Calculated properties

Ti3Zr3Ge2Si in P-62m, (10-10) slab, slab thickness = 18.2 Å / DFT (PBEsol) / work function: 3.64 eV
monoclinic sodium hydroxide in P21/m, point defect V_H^0, calculated in a cell of 24 atoms / DFT (r2SCAN) / net spin moment of the cell: 1 μB
TaSiTe in P4/nmm, point defect Br_Te, 1 in every 8 substituted / r2SCAN+rVV10 / density of states within about 0.4 eV of the Fermi level: 0.443 states/eV per atom
ScTeI in P3m1, sheet, 2 layers / r2SCAN+D3(BJ) (remark: doubtful) / ionization potential: 4.54 eV